Crystal; Space group; Method; Range-separation parameter [Å⁻¹]
HgMgCs2F6; Fm-3m; a fit to the RPA's screening (on r2SCAN's bands); 1.39
KNa3H4; Pm-3m; a fit to the RPA's screening (on r2SCAN's bands); 1.10
CuBS2; I-42d; a fit to the RPA's screening (on r2SCAN's bands); 1.39
Be2CaF6; P2; a fit to the RPA's screening (on r2SCAN's bands); 1.50